Formula  Theory  Interatomic distance R(Si-I) of the newly created bond in the first product [Å]  Si–I Mayer bond order in the first product (new bond)  First product's Hirshfeld charge on silicon [e]  Distance between the newly bonded Si and Cl atoms in the second product [Å]  MBO(Si–Cl) for the new bond in the second product  Hirshfeld charge of the silicon atom in the second product [e]
exchange reaction SiCl4(g) + SiH2I2(g) → SiCl3I(g) + SiH2ClI(g)  ωB97X-D3(BJ)  2.39  1.24  0.29  2.04  1.18  0.30